Simulation summary

Mg3HgTe4 (P-43m) by phonons at Γ and the response to a field (r2SCAN+rVV10) => εs (AMSET input) 10.0, effective POP energy 16 meV